First-principles data

At the DFT (PBEsol) level, trigonal ordered In0.25Al0.75N in P3m1 (-1% biaxial strain in the (0001) plane) shows an average electron effective mass of 0.29 m0. At the DFT (PBE) level, YTaO4 in P-4m2 (remark: doubtful) shows an average electron effective mass of 0.68 m0. According to DFT (PBE), cubic ScGe2TaO6 in Fm-3m has an average electron effective mass of 0.29 m0. At the r2SCAN meta-GGA level, GeSi5 in Imm2 (+2.4% shear strain between [100] and [001]) (remark: doubtful) shows an average electron effective mass of 0.28 m0. According to DFT (PBE), monoclinic ZrSiC2 in Cm has an average electron effective mass of 0.61 m0. At the DFT (PBEsol) level, orthorhombic Zr3GeO8 in Pmmm shows an average electron effective mass of 0.33 m0. At the DFT (PBE) level, Pb2ZrTiO6 in Pmm2 (remark: doubtful) shows an average electron effective mass of 1.18 m0. At the DFT (PBEsol) level, tetragonal Pb2ScNbO6 in P4/mmm (remark: doubtful) shows an average electron effective mass of 0.43 m0. According to r2SCAN meta-GGA, tetragonal BeS in P42/mnm has an average electron effective mass of 0.46 m0. At the DFT (PBE) level, rhombohedral ordered Ba0.5Sr0.5O in R-3m (-3% biaxial strain in the (0001) plane) shows an average electron effective mass of 0.50 m0. At the r2SCAN+rVV10 level, monoclinic Al2TaVO8 in P2 shows an average electron effective mass of 3.19 m0. According to DFT (PBE), monoclinic GdGa2AlO6 in Cm (on the lattice of InGa2AlO6) has an average electron effective mass of 0.32 m0. According to r2SCAN+rVV10, tetragonal Ga2S2Te in I41md has an average electron effective mass of 0.39 m0. At the DFT (PBEsol) level, orthorhombic BaSnZr2O6 in Pmm2 (+0.5% biaxial strain in the (001) plane) shows an average electron effective mass of 0.81 m0. According to DFT (PBEsol), tetragonal ordered SrHf0.5Ti0.5O3 in P4/mmm (remark: doubtful) has an average electron effective mass of 0.64 m0. According to DFT (PBE), monoclinic MgPb4S3Se2 in Cm (+4.5% shear strain between [001] and [010]) has an average electron effective mass of 0.22 m0.